C14 Laves phase Fe2Ti (space group P63/mmc, hexagonal), dilute Al dopant by r2SCAN meta-GGA (remark: it replaces Fe; with a chemical potential of -0.18 eV for the replaced atom) → ΔH_sol (elemental solute reference) -0.66 eV
Ag2S2SnTe2Zn(111) surface (space group Fmm2, orthorhombic), Te termination above Sn and, on the other side, Ag termination above S and Zn by r2SCAN+rVV10 → average surface energy 0.45 J/m2, tensile surface stress averaged over both faces and all in-plane directions 0.1 N/m
Ba3Sr4O7 (space group Immm), (011) surface, ending in half a plane of Ba over O, Ba, O and Sr, from the bulk band edges by r2SCAN meta-GGA → ionization potential 3.00 eV
Ir2P2Sr(10-10) surface (space group P3221, trigonal), P termination above Sr, from the bulk band edges by r2SCAN meta-GGA → E_vac − E_CBM 2.95 eV
α-alumina, O interstitial (O_i) by HSE06 hybrid DFT → (+/0) level relative to the valence band maximum 1.23 eV, (+/0) level's depth below the conduction band minimum 6.88 eV, (0/2-) level relative to the valence band maximum 4.26 eV, (0/2-) level's depth below the conduction band minimum 3.84 eV
BaO21V8 (space group P-1, triclinic), Ni-on-vanadium substitution (Ni_V), 2i site, fractional coordinates 0.46, 0.18, 0.08, growth regime where this defect forms most readily by r2SCAN with HSE06 band edges (remark: further charges may be stable) → ΔE_f(q = +3) with the Fermi energy at the VBM -0.09 eV, ΔE_f(q = +2) with the Fermi energy at the VBM 0.89 eV, ΔE_f(q = +1) with the Fermi energy at the VBM 2.04 eV, ΔE_f(q = 0) with the Fermi energy at the VBM 3.64 eV, ΔE_f(q = -1) with the Fermi energy at the VBM 5.04 eV, ΔE_f(q = -2) with the Fermi energy at the VBM 6.77 eV
Ti5Ge1.5Si1.5 (space group P63/mcm), random alloy by r2SCAN meta-GGA → ΔE_f -0.78 eV/atom
sphene (calcium titanium silicate) (space group C2/c, monoclinic), Al-on-Si substitution (AlSi) by r2SCAN with HSE06 band edges → N_unpaired (q = +2) 1, N_unpaired (q = +1) 0.00, N_unpaired (q = 0) 1, N_unpaired (q = -1) 0.00
GeMgNi(001) surface (space group Pnma, orthorhombic), Mg termination above Ge by r2SCAN meta-GGA → outward shift δz of outer Mg atoms with respect to mid-slab -0.18 Å
Cu3Ni(111) surface (space group Pm-3m, cubic), Cu3Ni termination above Cu3Ni by r2SCAN meta-GGA → surface formation energy 1.73 J/m2
CdBeSe2 (space group Pna21), interstitial Be by DD-RSH-CAM → (2+/+) level relative to the valence band maximum 2.20 eV, (2+/+) level's depth below the conduction band minimum 1.11 eV, (+/0) level relative to the valence band maximum 2.93 eV, (+/0) level's depth below the conduction band minimum 0.38 eV, (0/-) level relative to the valence band maximum 2.93 eV, (0/-) level's depth below the conduction band minimum 0.38 eV
Rh5B4 (space group P63/mmc), (10-11) surface, ending in Rh over Rh (out of RhB), B, B, B (out of RhB), Rh, B and Rh by r2SCAN meta-GGA → mean tensile surface stress (τ_11 + τ_22)/2 4.3 N/m
Ca2HfZrO6 (space group P21/c), N on O's site, site 4e at 0.14 0.2 0.44 by r2SCAN with HSE06 band edges (remark: further charges may be stable) → (3+/2+) level relative to the valence band maximum 1.38 eV, (3+/2+) level's depth below the conduction band minimum 4.48 eV, (2+/0) level relative to the valence band maximum 1.85 eV, (2+/0) level's depth below the conduction band minimum 4.00 eV, (0/-) level relative to the valence band maximum 2.26 eV, (0/-) level's depth below the conduction band minimum 3.59 eV
H6MgSr2 (space group P-3m1, trigonal) by r2SCAN with HSE06 band edges → p-type doping limit above the VBM 2.08 eV, n-type doping limit below the CBM 0.55 eV
NOSe2Tb3 (space group C2/m, monoclinic), Zr-on-Tb substitution (ZrTb), 4i site, fractional coordinates 0.39, 0, 0.06, growth regime where this defect forms most readily by r2SCAN with HSE06 band edges (remark: further charges may be stable) → ΔE_f(q = +1) with the Fermi energy at the VBM -1.33 eV
BaKO7Si2Y (space group P21/c, monoclinic), N-on-O substitution (NO), 4e position (0.18, 0.7, 0.76), grown under conditions most conducive to this defect by r2SCAN with HSE06 band edges (remark: further charges may be stable) → ΔE_f(q = 0) with the Fermi energy at the VBM 1.93 eV, ΔE_f(q = -1) with the Fermi energy at the VBM 4.61 eV